Relaxed structures from a DFT study of these cases:
- bulk polar (Pca21) ZrO2; stress-free
- bulk hcp Ru; stress-free
- a shorted capacitor of polar (Pca21) ZrO2 (001) between Ru(0001) electrodes; 8 cation planes thick, hcp Ru strained to fit the film, abrupt single-domain model

They can include metastable forms, forms that only their symmetry keeps from distorting, and reference structures, such as a clean host or a free molecule. Many lattices were held, and may come from another functional. Learned potentials proposed many of the starting structures, and made any amorphous part.

A periodic stack of film and electrode (96 O, 78 Ru and 48 Zr atoms), relaxed in r2SCAN+rVV10 with its third lattice vector free:
222
Lattice="5.2694 5.0591 0 -5.2694 10.1181 0 3.6848 1.5622 33.7867" pbc="T T T"
Zr -0.062 10.01 0.044
Zr 2.581 7.794 0.061
O 0.856 1.66 0.647
O 3.498 6.018 0.57
O 0.838 11.781 0.623
O -1.754 6.026 0.655
O -1.796 11.09 0.68
O 0.873 6.642 0.775
O -1.117 13.736 1.01
O 1.519 4.009 1.235
O -3.747 9.125 1.152
O -1.108 3.643 1.3
O -1.13 8.64 1.299
O 1.513 9.135 1.301
Zr 0.28 12.755 2.444
Zr 2.906 5.066 2.464
Zr -2.351 10.07 2.521
Zr 0.293 2.69 2.566
Zr 0.297 7.704 2.561
Zr 2.944 10.093 2.557
O 4.71 5.993 3.121
O -0.574 6.014 3.245
O 2.105 6.75 3.209
O -0.561 11.058 3.169
O -3.205 11.798 3.181
O 2.059 11.817 3.157
O 3.973 3.646 3.663
O -3.928 9.091 3.719
O -1.259 3.639 3.811
O 1.363 4.076 3.77
O -1.282 8.718 3.798
O 1.373 9.104 3.805
Zr 2.607 2.679 5.033
Zr 5.235 5.027 5.014
Zr -0.035 5.025 5.094
Zr -2.682 7.727 5.053
Zr 2.6 7.742 5.096
Zr -0.043 10.079 5.071
O 0.804 1.702 5.672
O -1.835 6.001 5.716
O 3.456 6 5.695
O 0.814 6.758 5.724
O -1.827 11.069 5.702
O 0.808 11.813 5.702
O 4.169 3.645 6.261
O 1.534 4.043 6.307
O -1.114 8.7 6.32
O 4.157 8.706 6.335
O -3.745 9.123 6.282
O 1.517 9.121 6.334
Zr 0.302 2.67 7.596
Zr 2.935 5.032 7.581
Zr 0.291 7.737 7.61
Zr -2.341 10.083 7.59
Zr 2.925 10.09 7.614
Zr 0.292 12.793 7.579
O 2.086 1.701 8.225
O -0.548 5.994 8.233
O 4.724 5.996 8.225
O 2.093 6.763 8.228
O -0.548 11.056 8.224
O 2.081 11.83 8.228
O 4.001 3.642 8.826
O 1.37 4.059 8.844
O 1.366 14.177 8.835
O -1.268 8.705 8.853
O 4.007 8.698 8.859
O 1.369 9.117 8.861
Zr 2.594 2.677 10.122
Zr -0.043 5.018 10.131
Zr 5.231 5.026 10.121
Zr -2.681 7.737 10.13
Zr 2.596 7.735 10.134
Zr -0.045 10.085 10.134
O 0.791 1.719 10.738
O 3.43 5.983 10.743
O 0.791 6.772 10.74
O -1.848 11.043 10.735
O 3.422 11.039 10.735
O 0.788 11.84 10.737
O 4.151 3.635 11.378
O 1.516 4.065 11.385
O -1.124 8.694 11.387
O 4.148 8.695 11.396
O 1.512 9.118 11.39
O 1.512 14.189 11.384
Zr 2.942 5.027 12.647
Zr 0.293 7.715 12.646
Zr 0.312 2.673 12.657
Zr -2.331 10.1 12.654
Zr 2.93 10.091 12.653
Zr 0.303 12.787 12.651
O 2.138 1.767 13.206
O -0.513 5.935 13.213
O 4.762 5.961 13.227
O 2.122 6.798 13.223
O -0.499 11 13.194
O 2.13 11.879 13.195
O 4.035 3.644 13.934
O 1.394 4.084 13.941
O -1.243 8.671 13.929
O 4.016 8.667 13.94
O 1.382 9.133 13.925
O 1.396 14.202 13.933
Zr 2.594 2.711 15.18
Zr -0.095 4.983 15.175
Zr 5.238 5.053 15.169
Zr 2.55 7.732 15.155
Zr -0.075 10.055 15.161
Zr 2.563 12.796 15.16
O 0.696 6.792 15.605
O 6.027 6.882 15.605
O -1.906 10.983 15.55
O 3.319 10.95 15.596
O 0.725 11.881 15.582
O 3.401 5.97 15.671
O 4.123 3.647 16.489
O 1.458 4.173 16.512
O 4.034 8.616 16.548
O -1.243 8.662 16.498
O 1.385 9.056 16.494
O 1.443 14.218 16.51
Zr 3.009 5.101 17.619
Zr 0.167 7.57 17.585
Zr 5.639 7.755 17.615
Zr 2.792 10.107 17.597
Zr -2.356 10.216 17.578
Zr 0.283 12.69 17.586
O 2.39 2.046 17.814
O 4.971 5.895 17.921
O -0.391 10.806 17.856
O 2.181 12.011 17.907
O 2.003 6.793 18.047
O 4.681 10.764 17.959
Ru 2.809 2.223 20
Ru -0.371 10.782 20.026
Ru 5.576 6.05 20.06
Ru 1.358 6.61 20.132
Ru 1.663 9.245 20.137
Ru 4.214 10.463 20.077
Ru 2.091 12.006 20.053
Ru 0.87 3.826 20.184
Ru 3.72 7.807 20.165
Ru -0.753 8.165 20.174
Ru 0.01 13.56 20.188
Ru 2.395 14.633 20.18
Ru 3.233 4.875 20.277
Ru 3.738 3.453 22.247
Ru 4.162 6.252 22.247
Ru -0.267 6.67 22.225
Ru 6.592 7.384 22.176
Ru 2.159 7.831 22.235
Ru 4.574 8.961 22.212
Ru 0.122 9.363 22.229
Ru 2.567 10.529 22.172
Ru -1.919 10.901 22.164
Ru 0.531 12.068 22.181
Ru 2.946 13.225 22.23
Ru 6.181 4.683 22.269
Ru 1.726 5.073 22.286
Ru 4.064 10.423 24.349
Ru -0.405 10.818 24.33
Ru 2.819 2.198 24.366
Ru 3.247 4.949 24.362
Ru 5.677 6.13 24.375
Ru 1.218 6.531 24.367
Ru 3.652 7.688 24.369
Ru -0.805 8.084 24.356
Ru 6.072 8.818 24.352
Ru 1.622 9.242 24.363
Ru 2.02 11.956 24.361
Ru 0.003 13.502 24.365
Ru 2.433 14.682 24.364
Ru 3.753 3.493 26.514
Ru 1.732 5.055 26.471
Ru 4.153 6.222 26.519
Ru 6.604 7.39 26.523
Ru 2.138 7.794 26.518
Ru 4.555 8.949 26.486
Ru 0.096 9.342 26.52
Ru 2.523 10.508 26.483
Ru -1.928 10.89 26.513
Ru 4.966 11.699 26.505
Ru 0.517 12.076 26.535
Ru 2.931 13.224 26.527
Ru 6.188 4.658 26.553
Ru 3.229 4.932 28.633
Ru 5.664 6.126 28.645
Ru 1.228 6.534 28.563
Ru 6.067 8.794 28.562
Ru 4.092 10.404 28.561
Ru -0.409 10.81 28.612
Ru 2.824 2.194 28.714
Ru 3.661 7.711 28.726
Ru 1.587 9.189 28.675
Ru 2.027 11.963 28.695
Ru 4.464 13.084 28.73
Ru -0.009 13.483 28.728
Ru 2.441 14.672 28.726
O 5.046 10.126 30.318
Ru 3.662 3.434 30.716
Ru 1.768 5.076 30.701
Ru 4.151 6.151 30.687
Ru 6.545 7.419 30.732
Ru 2.043 7.787 30.733
Ru 2.476 10.481 30.687
Ru 6.178 4.677 30.81
Ru 0.08 9.342 30.759
Ru 2.863 13.169 30.759
Ru 0.518 12.098 30.854
Ru 3.257 15.988 30.857
Ru 4.945 11.896 31.242
Ru 4.262 8.574 31.287
O -0.483 10.648 32.286
O 5.034 5.383 32.496
O 2.273 5.304 32.644
O 4.782 10.278 32.646
O 2.17 10.546 32.671
Zr 6.231 4.189 33.769
Zr 3.676 6.528 33.752
Zr 8.944 6.626 33.755
Zr 1.037 9.26 33.767
